Task: estimate the HISS result for a neutral Pt vacancy (next to 6 Cu and 6 Pt) in Pt7Cu2 (P-31m) (27-atom cell).
Answer: electronic DOS in a window of about ±0.4 eV centered on the Fermi energy 0.600 states/eV per atom

Q: What does DFT (r2SCAN) give for V3Mo2Ru (P4/mmm)?
A: The cell volume per atom is 14.0 Å³ per atom.

Q: What does DFT (r2SCAN) give for a neutral Nb monovacancy (site 1 of 2) in TaNb2MoCo12 (I4mm) (32-atom host supercell) (remark: doubtful: the cells may be in different spin or electronic states, so their differences needn't come from the stated change)?
A: The electronic DOS in a window of about ±0.4 eV centered on the Fermi energy is 0.707 states/eV per atom.

Task: estimate the MACE-MPA-0 (machine-learned potential) result for neutral antisite Ag on the Au sublattice in Au3Ag2Bi3 (P6_3/mcm) (pure-element reservoirs, 32-atom supercell).
Answer: ΔE_f 0.19 eV